First-principles data

[r²SCAN] Au8Ag3 (#12), -1.5% biaxial strain in the (001) plane: longest distance from Ag to its first shell of neighbours = 2.983 Å, strain normal to the (001) plane = 2.361 %